Computed values

a-In–Ga–Zn–O with cation ratio In:Ga:Zn = 2:1:2, In atom (bonded to 6 O; 3.83 Å from the defect) at two interstitial H from a split H2 (charge 0; as one H on metal and a hydroxyl; the metals nearest to either H are In at 1.9 Å, Zn at 2.4 Å, Zn at 2.4 Å, Zn at 2.5 Å and Zn at 2.5 Å)
functional: LAK on r2SCAN geometries
remark: such values missed their lab check, which had only other elements; a learned potential made the glass; the sign means little, as η is near 1
C_Q(¹¹⁵In): -97 MHz

indium zinc oxide (amorphous, 1 In per 3 Zn), In atom (neighbours O at 2.08, 2.13, 2.18 and 2.29 Å; H at 1.81 Å; nearest metal In at 3.09 Å; 1.81 Å from the defect) at an O vacancy holding one H (charge +1; as H on metal; the missing O was bonded to 3 In and 1 Zn; nearest metals In at 2.0 Å, In at 2.3 Å, Zn at 2.6 Å, In at 2.7 Å and In at 3.6 Å)
functional: HSE06 on r2SCAN geometries
remark: such values missed their lab check, which had only other elements; a learned potential made the glass; the sign means little, as η is near 1
C_Q(¹¹⁵In): -204 MHz
quadrupole asymmetry parameter η: 0.90

indium zinc oxide (amorphous, 5 In per 1 Zn), In atom (with a share of the trapped electrons; neighbours O at 2.06, 2.14 and 2.21 Å; nearest metal In at 2.94 Å; 1.52 Å from the defect) at an O vacancy with one H 2.8 Å away (charge -1; as H on metal; the missing O was bonded to 3 In; the metals nearest to the vacant site are In at 1.5 Å, In at 1.9 Å, In at 2.3 Å, In at 2.8 Å and In at 3.4 Å)
functional: LAK on r2SCAN geometries
remark: such values missed their lab check, which had only other elements; a learned potential made the glass; metals trap two of the electrons, and in HSE06 such forms are almost never as stable as charge +1; the sign means little, as η is near 1
C_Q(¹¹⁵In): -232 MHz
quadrupole asymmetry parameter η: 0.90

a-In–Ga–Zn–O with cation ratio In:Ga:Zn = 3:1:2, In atom (bonded to 6 O; 3.75 Å from the defect) at interstitial H (charge -1; as H on metal; nearest metals Zn at 1.7 Å, In at 1.9 Å, In at 2.2 Å, In at 2.8 Å and In at 3.2 Å)
functional: r2SCAN meta-GGA
remark: such values missed their lab check, which had only other elements; a learned potential made the glass; usually not the lowest form at this charge
C_Q(¹¹⁵In): -203 MHz
quadrupole asymmetry parameter η: 0.29

amorphous In-Ga-Zn oxide (In:Ga:Zn = 4:1:1), In atom (bonded to 5 O; 2.81 Å from the defect) at interstitial H (charge +1; as a hydroxyl; nearest metals Ga at 2.7 Å, In at 2.7 Å, In at 2.8 Å, In at 2.9 Å and In at 3.0 Å)
functional: LAK on r2SCAN geometries
remark: such values missed their lab check, which had only other elements; a learned potential made the glass; includes a lasting rearrangement of the glass; the sign means little, as η is near 1
C_Q(¹¹⁵In): 204 MHz

InGaZnO₄ (amorphous, low density, 4.75 g/cm³), In atom (bonded to 5 O; 3.85 Å from the defect) at an O vacancy with one H 4.1 Å away (charge +1; as H on metal; the missing O was bonded to 2 Ga and 1 Zn; the metals nearest to the vacant site are Zn at 2.0 Å, Ga at 2.5 Å, Ga at 3.3 Å, In at 3.6 Å and In at 3.7 Å)
functional: LAK on r2SCAN geometries
remark: such values missed their lab check, which had only other elements; a learned potential made the glass; includes a lasting rearrangement of the glass
C_Q(¹¹⁵In): 205 MHz

amorphous In-Zn oxide (In:Zn = 1:2), In atom (bonded to 5 O; to 6 O without the defect; 3.42 Å from the defect) at an O vacancy with two H 4.3 Å away (charge 0; as two H on metals; the missing O was bonded to 4 In; the metals nearest to the vacant site are In at 2.2 Å, In at 2.7 Å, In at 2.7 Å, In at 2.9 Å and Zn at 3.0 Å)
functional: HSE06 on r2SCAN geometries
remark: such values missed their lab check, which had only other elements; a learned potential made the glass; includes a lasting rearrangement of the glass
C_Q(¹¹⁵In): 273 MHz

amorphous In-Ga-Zn oxide (In:Ga:Zn = 10:1:1), In atom (bonded to 5 O at 2.07 to 2.27 Å), defect-free, quenched sample 6
functional: r2SCAN with semicore states
remark: such values missed their lab check, which had only other elements; a learned potential made the glass; the sign means little, as η is near 1
C_Q(¹¹⁵In): -94 MHz

a-In–Ga–Zn–O with cation ratio In:Ga:Zn = 2:3:1, In atom (bonded to 5 O; 3.18 Å from the defect) at interstitial H (charge -1; as H on metal; nearest metals In at 1.8 Å, In at 2.1 Å, Ga at 2.7 Å, Ga at 2.8 Å and In at 3.2 Å)
functional: r2SCAN meta-GGA
remark: such values missed their lab check, which had only other elements; a learned potential made the glass; the structure isn't a minimum in HSE06; usually not the lowest form at this charge; includes a lasting rearrangement of the glass
C_Q(¹¹⁵In): 256 MHz
quadrupole asymmetry parameter η: 0.67

indium gallium oxide (amorphous, 2 In per 1 Ga), In atom (bonded to 6 O at 2.07 to 2.42 Å), defect-free quenched configuration #5
functional: r2SCAN with semicore states
remark: such values missed their lab check, which had only other elements; a learned potential made the glass
C_Q(¹¹⁵In): 193 MHz

amorphous In-Ga-Zn oxide (In:Ga:Zn = 1:2:1), In atom (bonded to 5 O; 3.31 Å from the defect) at interstitial H (charge +1; as a hydroxyl; nearest metals Ga at 2.4 Å, Ga at 2.8 Å, Ga at 2.8 Å, Zn at 2.8 Å and Ga at 2.9 Å)
functional: r2SCAN meta-GGA
remark: such values missed their lab check, which had only other elements; a learned potential made the glass; includes a lasting rearrangement of the glass
C_Q(¹¹⁵In): -107 MHz
quadrupole asymmetry parameter η: 0.39

a-In–Ga–Zn–O with cation ratio In:Ga:Zn = 3:1:1, In atom (bonded to 6 O at 2.10 to 2.33 Å), defect-free quenched configuration #8
functional: r2SCAN with semicore states
remark: such values missed their lab check, which had only other elements; a learned potential made the glass; the sign means little, as η is near 1
C_Q(¹¹⁵In): 254 MHz

a-In–Ga–Zn–O with cation ratio In:Ga:Zn = 3:2:1, In atom (bonded to 6 O at 2.10 to 2.34 Å), defect-free quenched configuration #4
functional: LAK on r2SCAN geometries
remark: such values missed their lab check, which had only other elements; a learned potential made the glass
C_Q(¹¹⁵In): 181 MHz

a-In–Ga–Zn–O with cation ratio In:Ga:Zn = 1:4:1, In atom (bonded to 5 O; to 6 O without the defect; 2.32 Å from the defect) at an O vacancy (charge 0; the missing O was bonded to 1 In, 2 Ga and 1 Zn; nearest metals Ga at 1.5 Å, Zn at 1.8 Å, In at 2.3 Å, Ga at 2.8 Å and Zn at 3.1 Å)
functional: r2SCAN meta-GGA
remark: such values missed their lab check, which had only other elements; a learned potential made the glass
C_Q(¹¹⁵In): -212 MHz
quadrupole asymmetry parameter η: 0.48

indium zinc oxide (amorphous, 1 In per 1 Zn), In atom (bonded to 5 O; 2.78 Å from the defect) at an O vacancy (charge +2; the missing O was bonded to 4 In; nearest metals In at 2.6 Å, In at 2.7 Å, In at 2.7 Å, In at 2.8 Å and Zn at 3.4 Å)
functional: r2SCAN meta-GGA
remark: such values missed their lab check, which had only other elements; a learned potential made the glass; includes a lasting rearrangement of the glass; the sign means little, as η is near 1
C_Q(¹¹⁵In): 162 MHz
quadrupole asymmetry parameter η: 0.97

amorphous In2O3, In atom (with a share of the trapped electrons; neighbours O at 2.14, 2.17 and 2.18 Å; H at 2.08 Å; nearest metal In at 2.85 Å; 1.69 Å from the defect) at an O vacancy holding one H (charge -1; as H on metal; the missing O was bonded to 3 In; nearest metals In at 1.7 Å, In at 1.9 Å, In at 2.2 Å, In at 3.3 Å and In at 3.7 Å)
functional: r2SCAN meta-GGA
remark: such values missed their lab check, which had only other elements; a learned potential made the glass; the structure isn't a minimum in HSE06; it may ionize in a larger cell; metals trap two of the electrons, and in HSE06 such forms are almost never as stable as charge +1
C_Q(¹¹⁵In): -246 MHz
quadrupole asymmetry parameter η: 0.17

indium zinc oxide (amorphous, 2 In per 1 Zn), In atom (neighbours O at 2.05, 2.07, 2.09, 2.18 and 2.24 Å; nearest metal Zn at 2.90 Å; 2.28 Å from the defect) at an O vacancy (charge +2; the missing O was bonded to 4 In; nearest metals In at 2.1 Å, In at 2.3 Å, In at 2.5 Å, In at 2.6 Å and In at 3.3 Å)
functional: r2SCAN meta-GGA
remark: such values missed their lab check, which had only other elements; a learned potential made the glass
C_Q(¹¹⁵In): -221 MHz
quadrupole asymmetry parameter η: 0.14

a-In–Ga–Zn–O with cation ratio In:Ga:Zn = 2:1:3, In atom (bonded to 6 O; 3.98 Å from the defect) at an O vacancy holding one H (charge +1; as H on metal; the missing O was bonded to 1 In, 1 Ga and 2 Zn; nearest metals Zn at 1.8 Å, Zn at 1.9 Å, In at 2.2 Å, Ga at 2.3 Å and Zn at 3.4 Å)
functional: LAK on r2SCAN geometries
remark: such values missed their lab check, which had only other elements; a learned potential made the glass
C_Q(¹¹⁵In): 215 MHz

a-In–Ga–Zn–O with cation ratio In:Ga:Zn = 1:3:2, In atom (bonded to 6 O; 3.63 Å from the defect) at an O vacancy holding one H (charge +1; as H on metal; the missing O was bonded to 3 Ga; nearest metals Ga at 1.8 Å, Ga at 1.8 Å, Ga at 3.3 Å, Ga at 3.4 Å and Ga at 3.4 Å)
functional: r2SCAN meta-GGA
remark: such values missed their lab check, which had only other elements; a learned potential made the glass
C_Q(¹¹⁵In): -258 MHz
quadrupole asymmetry parameter η: 0.28

amorphous In-Ga oxide (In:Ga = 1:2), In atom (bonded to 5 O; 3.96 Å from the defect) at an O vacancy holding one H (charge -1; as H on metal; the missing O was bonded to 2 In and 1 Ga; nearest metals Ga at 1.6 Å, In at 2.4 Å, In at 2.5 Å, Ga at 3.2 Å and Ga at 3.4 Å)
functional: HSE06 on r2SCAN geometries
remark: such values missed their lab check, which had only other elements; a learned potential made the glass; metals trap two of the electrons, and in HSE06 such forms are almost never as stable as charge +1; includes a lasting rearrangement of the glass
C_Q(¹¹⁵In): 228 MHz

indium gallium oxide (amorphous, 3 In per 1 Ga), In atom (bonded to 5 O; to 6 O without the defect; 2.77 Å from the defect) at an O vacancy holding one H (charge +1; as H on metal; the missing O was bonded to 4 In; nearest metals In at 1.9 Å, In at 2.3 Å, In at 2.6 Å, In at 2.8 Å and In at 3.3 Å)
functional: HSE06 on r2SCAN geometries
remark: such values missed their lab check, which had only other elements; a learned potential made the glass
C_Q(¹¹⁵In): -402 MHz

amorphous In-Ga oxide (In:Ga = 1:5), In atom (bonded to 5 O at 2.03 to 2.28 Å), defect-free, quenched sample 7
functional: r2SCAN with semicore states
remark: such values missed their lab check, which had only other elements; a learned potential made the glass; the sign means little, as η is near 1
C_Q(¹¹⁵In): 320 MHz

indium gallium oxide (amorphous, 1 In per 1 Ga), In atom (bonded to 5 O; to 6 O without the defect; 3.77 Å from the defect) at an O vacancy with one H 3.3 Å away (charge -1; as H on metal; the missing O was bonded to 1 In and 2 Ga; the metals nearest to the vacant site are In at 1.5 Å, Ga at 1.7 Å, Ga at 2.7 Å, Ga at 3.5 Å and In at 3.7 Å)
functional: LAK on r2SCAN geometries
remark: such values missed their lab check, which had only other elements; a learned potential made the glass; metals trap two of the electrons, and in HSE06 such forms are almost never as stable as charge +1; the sign means little, as η is near 1
C_Q(¹¹⁵In): -230 MHz

amorphous In-Ga-Zn oxide (In:Ga:Zn = 1:1:2), In atom (bonded to 5 O; 3.56 Å from the defect) at interstitial H (charge -1; as a hydroxyl; nearest metals Zn at 2.2 Å, In at 2.4 Å, Zn at 2.4 Å, Zn at 2.7 Å and Zn at 3.0 Å)
functional: LAK on r2SCAN geometries
remark: such values missed their lab check, which had only other elements; a learned potential made the glass; it may ionize in a larger cell; metals trap two of the electrons, and in HSE06 such forms are almost never as stable as charge +1
C_Q(¹¹⁵In): -167 MHz